Simulation summary

DFT-HSE06 gives trigonal CdHg2S3 (space group P3m1, No. 156) (on the lattice of CdHg2Se3) a theoretical E_gap of 0.6 eV.

DFT (LDA) predicts that monoclinic TaNbO5 (space group Pm, No. 6) (remark: doubtful: it includes the strain energy of another functional's geometry) has a formation energy of -3.1 eV atom⁻¹.